At the r²SCAN+rVV10 level, an unsupported (001) nanosheet comprising 6 cationic layers of orthorhombic Pca21-Hf0.5Zr0.5O2 (polar axis c, Hf and Zr in alternate planes, 1×2 cell, with 2 × (OH⁻ added on the positive face and H⁺ added on the negative face), doped with 1 Ba for Hf and 1 O vacancy per 53 Å² cell, dopants in the outermost cation layer at the polarization's negative face) (remark: not checked against measurements; sensitive to the arrangement of H; the k-mesh can miss a band edge) shows an ionization energy (IE) of the surface toward which the polarization points of 6.78 eV, an ionisation potential at the negatively polarised face of 6.35 eV, a depth of the conduction band minimum below the vacuum level of the positive polar face of 2.65 eV, an electron affinity (EA) on the face with negative polarisation charge of 2.22 eV and a theoretical energy band gap (counting any surface states) of 4.13 eV.
According to one-shot HSE06 on r²SCAN+rVV10 orbitals and geometries, a free-standing (-111) film of 6 cation layers cut from monoclinic (P21/c) ZrO2 (2×1 cell, bare, doped with 2 Al for Zr and 1 O vacancy per 89 Å² cell, dopants in the middle layers) (remark: not checked against measurements; the k-mesh can miss a band edge) has an ionization potential (IP) at the face with the higher vacuum level of 7.59 eV, an ionization energy of the surface with the lower vacuum level of 7.53 eV, an EEA on the high-vacuum-level side of the film of 2.52 eV, an electron affinity of the surface with the lower vacuum level of 2.46 eV and a theoretical energy band gap (counting any surface states) of 5.07 eV.